| Formula | Symmetry | System | Method | Remark | Result |
|---|---|---|---|---|---|
| CaMg15C8 | F-43m | - | r2SCANh | - | net magnetic moment μ 0.00 μB per atom |
| Sr8Pd23HfO32 | I-4m2, No. 119 | (110) surface | DFT-r2SCAN | - | surface energy per unit area 1.53 J m⁻² |
| AgBi2S3Cl | P21/m, No. 11 | - | r2SCAN+rVV10 | - | ΔEf -0.56 eV per atom |
| Zr2AlSi | Amm2, No. 38 | (001) surface | PET-MAD, on structures that it relaxed and DFT didn't | on the first side of (001), with the saddle 1.11 eV below the gas | activation energy for dissociative chemisorption of CO(g) (ML potential energies and geometries) 0.00 eV |
| Ir3Zn8 | C2/m, No. 12 | - | DFT-r2SCAN | - | volume per atom 13.6 A^3/atom |
| VNiSi | Pnma | (210) surface | RPBE | - | ΔE_H (RPBE) -0.65 eV; DFT-RPBE OH adsorption energy -0.60 eV; relative adsorption energy Ead(H) − Ead(OH) at the RPBE level -0.04 eV |
| InTi4N3 | P63/mmc, No. 194 | neutral N vacancy | DFT-r2SCAN | - | change in net spin moment caused by a single vacancy 0.00 μB |
| NaMg4(AsO4)3 | I-42d, No. 122 | - | r2SCAN+rVV10 | - | ΔEf -2.27 eV per atom |
| Hg24Zn7RhSe32 | I-42m | - | r2SCAN+rVV10 | - | density ρ 7.54 g/cc; energy relative to competing phases 51 meV/atom; atomization energy per atom 2.24 eV per atom; N(EF) 0.01 per eV per atom |
| SrY2Se4 | Pnma, No. 62 | - | DD-r2SCANH with spin-orbit coupling | - | excess of the smallest direct bandgap over the fundamental bandgap at the DD-r2SCANH level 0.00 eV |
| Lu3AlO6 | Cmc21, No. 36 | - | DFT-r2SCAN | - | B0 166 GPa |
| BaNiF4 | Cmc21, No. 36 | - | DFT-r2SCAN | - | density ρ 5.21 g/cc; energy relative to competing phases 2 meV/atom; atomization energy per atom 4.94 eV per atom |